| compound | symmetry | system | functional | remark | result |
|---|---|---|---|---|---|
| α-quartz SiO2 | P3221 | Hf on Si's site next to Zr on Si's site, charge -1, spin 1/2, about C1 symmetry, nucleus: O with 1 Hf at 1.92 Å and 1 Zr at 1.98 Å, 1.98 Å from the atom with the most spin | r2SCAN on HSE06 geometries | a lower, rearranged state exists | net spin within the atom's Voronoi cell 0.082 electrons |
| Si | Fd-3m | interstitial Co at the perfect screw dislocation, Burgers vector 1/2⟨110⟩, line along ⟨110⟩, core structure: glide set, reconstructed with a double period, one defect per 15.4 Å of line | HSE06 on r2SCAN geometries | the same calculation in r2SCAN missed its lab check; for the charge and state that HSE06 prefers; the clean core has a lower form, which was corrected for | binding energy to the dislocation in charge state +1 (positive = attractive) 0.07 eV; binding energy to the dislocation in charge state 0 (positive = attractive) 0.57 eV; binding energy to the dislocation in charge state -1 (positive = attractive) 1.06 eV |
| hafnium oxide | Pca2_1 | pair made of Ta replacing Hf and Sr replacing Hf, charge 0, spin 1/2, about C1 symmetry, nucleus: O with 3 Hf at 2.03 to 2.14 Å, 4.55 Å from the atom with the most spin | r2SCAN on HSE06 geometries | this charge is never the stable one; the electron may be partly the host's own; in a test radical the isotropic part was over 25% off the all-electron value | ¹⁷O isotropic hyperfine coupling constant -3.94 MHz; ¹⁷O anisotropic HFCC A_aniso (A∥ = A_iso + 2A_aniso) -3.99 MHz |